Simulation summary

Compound; Symmetry; System; Functional; Workfunction [eV]
intermetallic V₂Mo₁₃; P1̄; (110) slab, 8.3 Å thick layer; r2SCAN+SOC; 3.73
Mg2Tl; P-62m; (10-10) surface, 21.1 Å film; PBEsol; 3.85
intermetallic YAgAl; P6̄2m; (101̄0) slab, 12.4 Å thick layer; PBEsol; 3.26
intermetallic Mg₃Sc₄Cu; P4/mmm; (110) slab, 11.5 Å thick layer; r²SCAN; 3.52
intermetallic NiCuZnAl; P4mm; (110) slab, 8.2 Å thick layer; r2SCAN-L; 4.68
intermetallic Mg₅Rh₆Bi; Cmmm; (010) slab, 19.8 Å thick layer; HISS; 4.22
vanadium tantalum carbide VTaC₂; -; thin (100)-oriented layer, thickness ≈ 13 Å, Nb substituted for the outermost V; r²SCAN; 3.53
iridium palladium silicide IrPdSi₂; P2₁/m; (010) slab, 5.3 Å thick layer; HSE06; 4.89
scandium antimonide Sc₂Sb; P4/nmm; (101) slab, 3.7 Å thick layer; PBEsol; 2.56
Mg4YAg; Pmma; (001) surface, 7.6 Å film; PBEsol; 3.52
NbW3Mo; Fmm2; (010) surface, 6.7 Å film; r2SCAN+SOC; 4.81
lithium indium fluoride LiInF₃; P1̄; (110) slab, 8.8 Å thick layer; optB86b-vdW; 5.38
tantalum nickel boride TaNiB; Cmcm; (001) slab, 9.1 Å thick layer; r2SCAN+rVV10; 4.51
intermetallic SrIn₂Bi; Pmmn; (100) slab, 9.7 Å thick layer; MS0; 3.49
intermetallic Ti₃AuAl₂; Cmmm; (010) slab, 11.7 Å thick layer; PBEsol; 4.16
intermetallic TiV; P4/nmm; (001) slab, 19.3 Å thick layer; r2SCAN+D3(BJ); 3.42
Nb2Mo2CN3; P2/m; (110) surface, 7.6 Å film; HSEsol; 3.68
SSb₂Sc₃; P3̄m1; (101̄0) slab, 13.6 Å thick layer; HSEsol+SOC; 3.54
lanthanum aluminum silicide LaAlSi₂; P3̄m1; (112̄0) slab, 6.2 Å thick layer; rev-vdW-DF2; 3.94
intermetallic Pd₈AgZn₂; C2/m; (100) slab, 6.5 Å thick layer; PBEsol; 4.83
Nb6MoCr; I4/mmm; (100) surface, 6.8 Å film; PBEsol; 4.62
intermetallic MnCo₅; P4/mmm; (101) slab, 4.7 Å thick layer; LDA; 4.70
intermetallic Zn₇Al; I4/mmm; (100) slab, 9.7 Å thick layer; HISS; 4.47
intermetallic NiCuAl; I4mm; (110) slab, 4.1 Å thick layer; r²SCAN; 4.68